Simulation summary

amorphous SiO2 with 4.1 Si-CH3 per nm², C atom (in C5H2F6O2; bonded to 3 F and C; one of 2 alike) of reacted hexafluoroacetylacetone (enol) (turned into C6H5F6O2 (with CH3 from the slab, on Si)), coverage 0.69 per nm² / HSE06 ΔSCF on r²SCAN+rVV10 geometries (remark: its lab check passed, but had no case like this; one small patch, and a learned potential made the glass; other products may be lower) / C 1s core-electron binding energy (CEBE) from the adsorbate-free substrate's vacuum level on a scale anchored to one measured line: 297.65 eV